Computed values

[r²SCAN] Pt2IrNi2 (#166): net magnetization = 0.61 μB/atom